Simulation summary

GGA-PBEsol gives CTi2O6 (C2) (remark: doubtful) a hole mass (harmonic mean over directions) of 3.371 m_e.

DFT-LDA predicts that Co6TaGeSi (P-6) (ferromagnetic) has a density of states within about 0.2 eV of the Fermi level of 1.125 states/eV per atom, a spin polarisation near the Fermi level of -22.09 % and a largest spin moment on one atom of 0.510 μB.

GGA-PBEsol predicts that Mg3SeTe2 (Imm2) (uniaxial ε_[100] = +3%, ε_⊥ = 0) has an energy relative to the unstrained cell of 5.050 meV/atom and a uniaxial stress, positive in tension of 1.752 GPa.

PET-OMAD-S (machine-learned potential) predicts that cesium hexabromoselenate (Cs2SeBr6) (Fm-3m) has a longitudinal speed of sound in a polycrystal of 2.013 km/s, a transverse speed of sound in a polycrystal of 1.247 km/s and an elastic Debye temperature of 126.7 K.